First-principles data

According to HSE06 (partly with r²SCAN force constants) + T-matrix and Boltzmann transport, a boron dopant on an indium site (B(In)) in bixbyite In2O3 (Ia-3) (C2-symmetry In site, charge +3, N↑ − N↓ = 1, off-centre B, free carriers not scattering phonons, 1e20 cm⁻³ defects) (remark: the same calculation in r2SCAN missed its lab check on dopants that give free carriers; the defect's scattering is probably a little low; leaves out scattering by the defect's spin or reorientation) has a lattice contribution to the thermal conductivity at 200 K of 13.8 W/(m K), a lattice contribution to the thermal conductivity at 400 K of 7.31 W/(m K) and a lattice contribution to the thermal conductivity at 600 K of 5.28 W/(m K).